Computed values

Q: What does transition-state theory on r2SCAN+rVV10 give for the reaction Mg-O + NH3 → Mg-NH2 + H-O of one molecule with one Mg-O bond in CaMgSi2O6 in the amorphous state (at one 2.1 Å bond picked for a low transition state, with the attacked Mg bonded to 5 O, and the leaving O to 1 Si, 2 Mg and 1 Ca at angles of 94°, 96° and 163° to the bond) (remark: not checked against measurements; a learned potential made the glass; other bonds change too; no tunnelling or back reaction)?
A: The log10 prefactor (s⁻¹, incl. ZPE term, 25 °C) is 14.8, the log10 prefactor (s⁻¹, incl. ZPE term, 400 °C) is 13.7 and the log10 prefactor (s⁻¹, incl. ZPE term, 900 °C) is 13.3.

Task: estimate the transition-state theory on r2SCAN+rVV10 result for the reaction Ge-Ge + H2 → Ge-H + H-Ge of one molecule with one Ge-Ge bond in GeSe in the amorphous state (breaking one 2.7 Å bond picked to give a low-energy transition state, where the target Ge bonds to 3 Se and 1 Ge and the outgoing Ge to 2 Se and 2 Ge, making angles of 101°, 113° and 127° with the bond being broken) (remark: not checked against measurements; a learned potential made the glass; other bonds change too; no tunnelling or back reaction).
Answer: log10 prefactor (s⁻¹, incl. ZPE term, 900 °C) 13.4

Task: estimate the transition-state theory on r2SCAN+rVV10 result for the reaction Zn-O + NH3 → Zn-NH2 + H-O of one molecule with one Zn-O bond in ZnSnO3 in the amorphous state (single 2.01 Å bond chosen for low ETS, 4 O around the attacked Zn, 2 Sn and 1 Zn around the leaving O, whose other bonds make 98° and 132° with this one) (remark: not checked against measurements; a learned potential made the glass; other bonds change too; rough, as the saddle's unstable mode wasn't resolved; a higher saddle may lie on the way; no tunnelling or back reaction).
Answer: log10 prefactor (s⁻¹, incl. ZPE term, 25 °C) 13.9, log10 prefactor (s⁻¹, incl. ZPE term, 400 °C) 13.1 and log10 prefactor (s⁻¹, incl. ZPE term, 900 °C) 12.9

Task: estimate the transition-state theory on r2SCAN+rVV10 result for the reaction Ge-Se + H2S → Ge-SH + H-Se of one molecule with one Ge-Se bond in GeSe2 in the amorphous state (attack at the Ge of one GeSe4 unit, 2.36 Å bond taken as typical, leaving Se shared by 2 Ge with a bridging angle of 102°) (remark: not checked against measurements; a learned potential made the glass; no tunnelling or back reaction).
Answer: log10 prefactor (s⁻¹, incl. ZPE term, 25 °C) 13.4, intrinsic rate constant at 400 °C with the molecule in place at the bond (log10 of the value in s⁻¹) 8.3, log10 of the reaction rate per bond in s⁻¹ at 400 °C, in equilibrium with the gas at 1 bar -3.2, log10 prefactor (s⁻¹, incl. ZPE term, 400 °C) 12.6, intrinsic rate constant at 900 °C with the molecule in place at the bond (log10 of the value in s⁻¹) 9.9 and log10 of the reaction rate per bond in s⁻¹ at 900 °C, in equilibrium with the gas at 1 bar 0.2